compound	symmetry	system	method	remark	largest local spin magnetic moment μ_spin [Bohr magnetons]
SrRuTeO6	No. 149	-	DFT (PBEsol)	-	1.236
ordered Cs0.5K0.5OsF6	No. 166	-	AM05	-	2.163
magnesium orthovanadate	No. 64	tungsten dopant on a magnesium site (site 1 of 2), 1 in every 6 substituted	DD-RSH-CAM	doubtful: differences from other cells or methods may come from unequal k-meshes, smearings or other settings	1.403
TiVO3	No. 161	-	GAM	-	2.114
HfCrRuAl	F-43m	-	DFT-LDA	doubtful: the moment doesn't fit the electron count, so bands are partly filled on this k-mesh	2.645
HfTi2VO8	No. 8	-	PBEsol+U	-	1.017
TiVCoAl	No. 216	-	DFT-LDA	-	1.907
CmO2	No. 225	-	DFT (PBEsol)	-	5.714